Simulation summary

Ba₂NbF₈ (Cm, no. 8)
functional: r²SCAN
net moment: 0.00 μB per atom

K₄CuV₅O₁₅Cl (P4, no. 75)
functional: r²SCAN
net moment: 0.04 μB per atom

YCr(BO₃)₂ (R3̄, no. 148)
functional: r2SCAN+U
net moment: 0.30 μB per atom

AgNiF3 (Cmcm)
functional: r2SCAN+U
net moment: 0.00 μB per atom

SrCrF₅ (C2/c, no. 15)
functional: r2SCAN+U
net moment: 0.00 μB per atom

Cd2Mn3O8 (C2/m)
functional: r2SCAN+U
net moment: 0.69 μB per atom

V₆RhPd (Pm3̄, no. 200)
functional: r²SCAN
net moment: 0.00 μB per atom

sarcopside-type Co₃(PO₄)₂
functional: r2SCAN+U
net moment: 0.23 μB per atom

Sr₅Cr₃O₁₂F (P2₁, no. 4)
functional: r2SCAN+U
net moment: 0.14 μB per atom

Co₂N (Pnnm, no. 58)
functional: r²SCAN
net moment: 0.00 μB per atom

Cs₃MnO₃ (P1̄, no. 2)
functional: r²SCAN
net moment: 0.00 μB per atom

ZnF₃ (R3̄c, no. 167)
functional: r²SCAN
net moment: 0.25 μB per atom